{"formula": "tetragonal Sr2CoN2", "sg": "I4/mmm", "xc": "r2SCAN", "shear modulus [GPa]": 42, "Young's modulus [GPa]": 106}
{"formula": "Li4Fe3CoAs4", "sg": "P-42m", "xc": "r2SCAN", "largest atomic moment [μB]": 3.04, "magnetisation [T]": 0.06, "size of the spin polarisation at Fermi level [%]": 99}
{"formula": "SrMg2O3", "sg": "Pmmn", "xc": "r2SCAN", "density [g/cm³]": 4.25, "energy above competing phases [meV/atom]": 99, "cohesive energy [eV/atom]": 5.16}
{"formula": "monoclinic Pd2O(SO4)", "sg": "P2/m", "xc": "r2SCAN+rVV10", "magnetic moment [μB/atom]": 0.0}